Q: What does DFT (LDA) give for Zn2SeS (P-4m2)?
A: The hole effective mass m_h* harmonically averaged over directions is 0.309 m_e.

Q: What does DFT (r2SCAN) give for Ta2MoO8 (#35)?
A: The hole effective mass m_h* harmonically averaged over directions is 2.375 m_e.

Q: What does mTASK give for Cs2TlI3 (#71) (remark: doubtful)?
A: The hole effective mass m_h* harmonically averaged over directions is 1.813 m_e.

Task: estimate the DFT (r2SCAN) result for Hg2Be3Se3Te2 (Cm).
Answer: hole effective mass m_h* harmonically averaged over directions 0.401 m_e

Q: What does TASK give for Ba2ZrPdO6 (#225) (remark: doubtful)?
A: The hole effective mass m_h* harmonically averaged over directions is 2.355 m_e.

Task: estimate the DFT (r2SCAN) result for BeHg2Zn2S5 (#20).
Answer: hole effective mass m_h* harmonically averaged over directions 0.393 m_e

Q: What does DFT (PBEsol) give for MgLi2GeS4 (#121) (remark: doubtful)?
A: The hole effective mass m_h* harmonically averaged over directions is 1.527 m_e.

Task: estimate the SCAN result for rocksalt magnesium monosulfide.
Answer: hole effective mass m_h* harmonically averaged over directions 0.529 m_e